Computed values

PBE run on tetragonal InAgY(1 1 0) surface (I4mm, tetragonal), 7.4 Å film finished: average nearest-neighbor distance ⟨d_NN⟩ = 3.003 Å, slab thickness between the outermost nuclei = 5.115 Å, minimum interatomic distance = 2.909 Å
PBEsol run on hexagonal ZrN(10-10) surface (P6_3/mmc, hexagonal), 5.5 Å film finished: average nearest-neighbor distance ⟨d_NN⟩ = 2.188 Å, slab thickness between the outermost nuclei = 4.045 Å, minimum interatomic distance = 2.168 Å
PBEsol run on rhombohedral RhRu(11-20) surface (R-3m, rhombohedral), 5.3 Å film finished: average nearest-neighbor distance ⟨d_NN⟩ = 2.530 Å, slab thickness between the outermost nuclei = 3.788 Å, minimum interatomic distance = 2.520 Å
rev-vdW-DF2 run on tetragonal PbMgO2 (P4mm, tetragonal), nanosheet, 1 layer finished: average nearest-neighbor distance ⟨d_NN⟩ = 2.094 Å, thickness between the outermost atoms = 1.581 Å, cell parameter a = 3.967 Å
PBEsol run on Ge4H, sheet, with F for the outermost H finished: average nearest-neighbor distance ⟨d_NN⟩ = 2.175 Å, thickness between the outermost atoms = 14.04 Å, distance from a substituent to the closest unsubstituted atom of the slab = 1.760 Å
PBE run on NbGa3 (I4/mmm), (100) surface, 7.7 Å film finished: average nearest-neighbor distance ⟨d_NN⟩ = 2.693 Å, slab thickness between the outermost nuclei = 6.088 Å, minimum interatomic distance = 2.637 Å
PBEsol run on tetragonal ZnNaSb(1 0 0) surface (P4/nmm, tetragonal), 8.8 Å film finished: average nearest-neighbor distance ⟨d_NN⟩ = 2.811 Å, slab thickness between the outermost nuclei = 6.784 Å, minimum interatomic distance = 2.597 Å
PBEsol run on tetragonal NiPtGeSi(1 1 0) surface (P4mm, tetragonal), 4.7 Å film finished: average nearest-neighbor distance ⟨d_NN⟩ = 2.413 Å, slab thickness between the outermost nuclei = 2.572 Å, minimum interatomic distance = 2.372 Å
PBEsol run on tetragonal HfNb2O6(0 0 1) surface (P4_2/mnm, tetragonal), 9.0 Å film finished: average nearest-neighbor distance ⟨d_NN⟩ = 1.972 Å, slab thickness between the outermost nuclei = 7.593 Å, minimum interatomic distance = 1.913 Å
PBE run on Co2Si-type Ni2Ge(0 0 1) surface, 10.9 Å film finished: average nearest-neighbor distance ⟨d_NN⟩ = 2.392 Å, slab thickness between the outermost nuclei = 9.654 Å, minimum interatomic distance = 2.258 Å
PBEsol run on orthorhombic Si2N2O(0 1 0) surface (Cmc2_1, orthorhombic), 8.3 Å film finished: average nearest-neighbor distance ⟨d_NN⟩ = 1.649 Å, slab thickness between the outermost nuclei = 6.964 Å, minimum interatomic distance = 1.610 Å
PBEsol run on ZnGeN2 (R3m), (11-20) surface, 4.8 Å film finished: average nearest-neighbor distance ⟨d_NN⟩ = 1.837 Å, slab thickness between the outermost nuclei = 3.599 Å, minimum interatomic distance = 1.765 Å